r²SCAN+rVV10 gives C3PbTi4(0001) surface [P63/mmc] a surface formation energy of 1.6 J m⁻².

r²SCAN+rVV10 predicts that B2CaO6Zr [R-3] has a formation enthalpy of -3.2 eV atom⁻¹.

r²SCAN gives He_{i} in O2SrZn [Pnma] (remark: in a cell of 32 atoms) an interstitial helium binding energy of -1.33 eV and a change in cell volume induced by one extra helium atom of 7.8 Å³.

r²SCAN gives the (111) surface of Co2FeAl [Fm-3m] a surface formation energy of 2.9 J m⁻².

HSE06 predicts that Al48Ge11HfO96 [C2/m] has a calculated band gap with SOC of 5.87 eV.

r²SCAN predicts that MgNi6Si4 [R-3m] has a formation enthalpy of -0.4 eV atom⁻¹.

r²SCAN predicts that GeIn2Se4 [C2/m] has a mean atomic volume of 25 A^3/atom.

r²SCAN predicts that Ge2Mo(0001) surface [P6222] has a surface formation energy of 1.4 J m⁻².

r²SCAN predicts that Al8Cu4Nd(101) surface [I4/mmm] has a surface formation energy of 1.2 J m⁻².

r²SCAN predicts that CGaHfNb [P63mc] has a shear modulus G of 111 GPa and an elastic modulus (E) of 275 GPa.

r²SCAN gives CoFeSi2(100) surface [P21] (remark: on (100), next to Co) a r2SCAN H2* dissociation barrier of 0.15 eV, an E_ads(dissociated H2, adjacent fragments, r2SCAN) of -0.60 eV and a r2SCAN TS energy for H2 dissociation relative to the gas-phase molecule and clean surface of -0.54 eV.

r²SCAN+rVV10 gives Zn3O(SO4)2 [C2/c] a magnetic moment of 0.0 Bohr magnetons per atom.